Computed values

crystal	symmetry	theory	result
SmCu2Ge2	I4/mmm	DFT (r2SCAN)	ε1 at 633 nm -1.0; optical dielectric constant (imaginary part, 633 nm) 16
La2Cu4InGe3	P-4m2	DFT (r2SCAN)	Cu–Ge nearest-neighbor distance 2.41 Å; Cu–In nearest-neighbor distance 2.60 Å; La–Ge nearest-neighbor distance 3.22 Å
ordered MgIn0.5Ga0.5	Fm-3m	DFT (r2SCAN)	In 5s PDOS per atom integrated over occupied states 1.5; centroid of the occupied In 5s PDOS (EF = 0) -5.53 eV; In 5p PDOS per atom integrated over occupied states 2.9; centroid of the occupied In 5p PDOS (EF = 0) -2.95 eV; Ga 4s PDOS per atom integrated over occupied states 1.7; centroid of the occupied Ga 4s PDOS (EF = 0) -5.60 eV
MnSbSe2Br	Pnma	r2SCAN+rVV10	Sb–Se nearest-neighbor distance 2.61 Å; Mn–Br nearest-neighbor distance 2.62 Å; Mn–Se nearest-neighbor distance 2.65 Å
CsLi2YI6	P1	r2SCAN+rVV10	principal EFG component Vzz at the Cs site 3.02 ×10²¹ V/m²; ηQ(Cs) 0.30; Cs NQCC (absolute value) 0.250 MHz; Cs NQR frequency ν_NQR (highest line) 0.053 MHz; principal EFG component Vzz at the Y site -1.72 ×10²¹ V/m²; ηQ(Y) 0.95
CaZn7Al5	Imm2	DFT (r2SCAN)	mean Ca Bader volume 14.0 Å3; mean Zn Bader volume 18.6 Å3; mean Al Bader volume 14.1 Å3
ScCo4P2	P42/mnm	DFT (r2SCAN)	ε1 at 633 nm -3.4; optical dielectric constant (imaginary part, 633 nm) 20
Ni4Rh3Ir	C2/m	DFT (r2SCAN)	modulus of the Ni atomic spin moment with SO coupling 0.94 μ_B; modulus of the Rh atomic spin moment with SO coupling 0.85 μ_B; modulus of the Ir atomic spin moment with SO coupling 0.71 μ_B; net spin moment with SOC 6.70 μB per formula unit
PdPt2Sn6	P-3m1	DFT (r2SCAN)	reflectance at a wavelength of 450 nm 64 %; reflectance at a wavelength of 550 nm 63 %; reflectance at a wavelength of 633 nm 60 %; reflectance at a wavelength of 650 nm 58 %
ordered Hf0.5Ti0.5W7	Cmmm	DFT (r2SCAN)	⟨q_Bader⟩(Hf) 1.21 e; ⟨q_Bader⟩(Ti) 1.27 e; ⟨q_Bader⟩(W) -0.18 e
SrIrF6·2H2O	P21/c	DFT (r2SCAN)	Ir atomic magnetic moment μ(Ir) 0.51 μ_B
AgCuF6	R-3	DFT (r2SCAN)	density-of-states mass of conduction electrons 7.7 m_e; effective density of states in the conduction band at 300 K 5.3e+20 cm^-3; separation between the lowest conduction band and the next one of the same spin 0.00 eV; energy separation to the opposite-spin conduction band minimum 0.28 eV; mh 2.1 m_e; density-of-states mass md* for holes 3.7 m_e
Co8O2(TeO6)(AsO4)2	P21/c	hybrid DFT (HSE06)	theoretical minimum direct band gap 2.47 eV; theoretical band gap in the presence of spin-orbit coupling 2.47 eV
MgCrSi2O6	C2/c	hybrid DFT (HSE06)	theoretical band gap 3.16 eV
AcBiTiO6	P-31c	DFT (r2SCAN)	mean Bi Bader volume 12.6 Å3; mean Ac Bader volume 22.9 Å3; mean Ti Bader volume 6.9 Å3; mean O Bader volume 15.4 Å3
C12OBr10	P-1	r2SCAN+rVV10	C 2p PDOS per atom integrated over occupied states 2.5; C 2p-band center vs. VBM (occupied states) -5.42 eV; O 2p PDOS per atom integrated over occupied states 4.2; O 2p-band center vs. VBM (occupied states) -5.49 eV; Br 4p PDOS per atom integrated over occupied states 4.9; Br 4p-band center vs. VBM (occupied states) -2.60 eV